Simulation summary

RPBE//rev-vdW-DF2 run on decomposition of surface-bound SiH4 to surface-bound SiH3 and H on Mo(110) with 10.7 coadsorbed O atoms per nm², supercell area of 1.12 nm² (remark: the layer has a lower arrangement that the search missed; any barrier to entering the layer is left out) finished: energy of the transition state relative to the gas-phase reactant = 0.59 eV
optB88-vdW//rev-vdW-DF2 run on reaction Ru(dmbd)(CO)3* → Ru(dmbd)(CO)2* + CO* on Ru(0001) precovered with 1.3 dmbd per nm², 1.59 nm² cell, dmbd: 2,3-dimethylbutadiene (remark: the same calculation in rev-vdW-DF2 missed its lab check on clean surfaces' barriers) finished: energy of the transition state relative to the gas-phase reactant = -3.58 eV, energy of the transition state less that on the clean surface, both relative to the gas = -0.22 eV